First-principles data

CuAu-ordered GaAs0.5P0.5 (space group #115) | PET-OMAD-S (machine-learned potential) | compression modulus: 71 GPa
Ga3Pt2 (space group #164), +1.5% isotropic strain within the (0001) plane | DFT-PBEsol | out-of-plane (c-axis) ρλ product: 20.58 10⁻¹⁶ Ω m² | E_strained − E_unstrained: 3.670 meV/atom | mean in-plane normal stress in the tension-positive convention: 2.631 GPa
infinite-layer CuCaO2, +1% isotropic strain within the (100) plane | DFT-PBEsol | volume: 11.6 Å³ per atom
Zr3V (space group Fm-3m) | DFT (LDA) | net magnetic moment μ: 0.32 Bohr magnetons per atom